ordered Sr0.5Ca0.5SnO3 (space group No. 225); LDA (remark: doubtful: the cell and its end members may not have kept one structure); energy of mixing from SrSnO3 and CaSnO3 in the Pm-3m structure: 1.075 meV/atom